Calculated properties

Formula, Symmetry, Case, Theory, Remark, Result
monoclinic Cd₄S₃Se, Pm, -, r²SCAN, -, atomic volume 26.3 Å³ per atom
Y2ScAlO6, R-3, +0.8% uniaxial strain along [0001], LDA, -, atomic volume 10.9 Å³ per atom
tetragonal AsBiTl₂, I4̄2d, "(110) biaxial strain, ε = -2.4%", r²SCAN, -, "near-Fermi-level density of states (DOS, window half-width ≈ 0.2 eV) 0.125 states/eV per atom; strain energy 8.240 meV per atom; mean in-plane stress (negative in compression) -1.490 GPa"
PbNb6S16, Amm2, -, r²SCAN, -, atomic volume 23.1 Å³ per atom
tetragonal Co₃CuNi₂, P4mm, -, vdW-DF-C09, -, net magnetic moment μ 0.97 μ_B/atom
TiIrCoCu, F-43m, -, PBEsol+DMFT, -, maximum long-time d-shell magnetic moment in the paramagnetic phase 0.491 μ_B; largest instantaneous d-shell magnetic moment 1.566 μ_B; mass enhancement factor 1.464
tetragonal N₅Ti₄Zr, I4/mmm, -, TM, doubtful: it includes the strain energy of another functional's geometry, E_form -1.80 eV atom⁻¹
trigonal MoTi₅, P3̄m1, -, MS0, -, atomic volume 16.6 Å³ per atom
hexagonal MoN₂Zn, P6̄m2, -, LDA, doubtful: it includes the strain energy of another functional's geometry, relative energy E_rel (reference: P63/mmc ordering) 321.6 meV per atom
rhombohedral AlAs₅B₂Ga₂, R3m, "R3m ordering, 10% unlike pairs", HSE06, -, "E − E(R3m order, 40% unlike pairs) 1.363 meV per atom"
tetragonal FePt₃Zn₂, P4/mmm, -, SOGGA, -, E_form -0.35 eV atom⁻¹
orthorhombic CdPb₂S₂Se, Immm, -, r2SCAN+SOC, doubtful: it includes the strain energy of another functional's geometry, relative energy E_rel (reference: Imm2 ordering) 5.407 meV per atom